Formula & Theory & Remark & Log10 of the forward rate constant in s⁻¹ (200 °C) & Log10 of the forward rate constant in s⁻¹ (300 °C) & Log10 of the forward rate constant in s⁻¹ (400 °C) & Log10 of the backward rate constant in s⁻¹ (300 °C, per site at unit coverages) \\
\hline
the reaction BHOC(CH3)(CHC(CH3)(O))* → BOC(CH3)(CHC(CH3)(O))* + H* on Ru(0001) & harmonic transition-state theory on r2SCAN+rVV10//rev-vdW-DF2 & the same calculation in rev-vdW-DF2 missed its lab check on barriers & 10.2 & 10.7 & 11.1 & 10.5 \\